Simulation summary

r²SCAN predicts that NaPrSe2 (space group R-3m) has a formation energy of -1.96 eV/atom. r²SCAN predicts that triclinic In8Al16O35(CO) (space group No. 1) has a formation energy of -2.59 eV/atom. r²SCAN gives cubic W24Mo7Sn (space group No. 225) a formation energy of 0.05 eV/atom. r2SCAN+rVV10 gives rhombohedral YHfN2 (space group No. 166) a formation energy of -2.08 eV/atom. r²SCAN predicts that tetragonal Sr24CrHf3O32 (space group No. 123) has a formation energy of -3.08 eV/atom. GGA-PBEsol gives Ta3Al2C (space group P4132) a formation energy of -0.48 eV/atom. r²SCAN gives tetragonal CaSnSe2 (space group No. 141) a formation energy of -1.35 eV/atom. r²SCAN predicts that orthorhombic Ca3Pd2Pb2 (space group No. 57) has a formation energy of -0.73 eV/atom. r2SCAN+rVV10 predicts that orthorhombic La11Ni4Ag9 (space group No. 65) has a formation energy of -0.26 eV/atom. r²SCAN predicts that hexagonal Y3Co13B2 (space group No. 191) has a formation energy of -0.16 eV/atom. r2SCAN+rVV10 predicts that monoclinic LaBiO4 (space group No. 14) has a formation energy of -2.18 eV/atom. r2SCAN+U predicts that Sr3Ga2O6 (space group R3c) has a formation energy of -2.73 eV/atom. r²SCAN predicts that tetragonal CeFe9Si4 (space group No. 140) has a formation energy of -0.29 eV/atom. r²SCAN gives monoclinic Mn2FeAl3 (space group No. 12) (no spin) a formation energy of 0.04 eV/atom. r²SCAN gives monoclinic TiNb6Mo3 (space group No. 12) a formation energy of -0.06 eV/atom. HSEsol gives SmBi2O4Br (space group P4/mmm) a formation energy of -2.06 eV/atom.